First-principles data

With r2SCAN meta-GGA, we obtain for interstitial B at the coincidence interface of Si-terminated CoSi2(111) with β-Si3N4(0001) (most stable interstitial site that displaces no host atom, one solute atom per 0.49 nm², matched at 4:1 surface cells, rotated by 0°, Si3N4 strained by -1.2% and -1.2%) (remark: not checked against measurements; an idealized interface, with no sites tried inside the Si3N4; it's nearly two separate defects in one place; depends on the coverage, as the cell is narrow) a segregation energy from its most stable form, which pushes one Co off its site into an interstice, in bulk CoSi2 (negative if bound) of 0.29 eV.

With r2SCAN meta-GGA, we obtain for interstitial F at the coincidence interface of Si-terminated CoSi2(111) with Ti(0001) (one solute atom per 0.86 nm², matched at 7:12 surface cells, rotated by 10.9°, Ti strained by -2.2% and -2.2%) (remark: not checked against measurements; an idealized interface, with no sites tried inside the Ti; the partner has distorted; it has slipped into the other material's first layer; the host has moments that may be an artifact; the interface was relaxed in a higher electronic state) a segregation energy from its most stable form, which pushes one Co off its site into an interstice, in bulk CoSi2 (negative if bound) (most stable site) of -3.35 eV.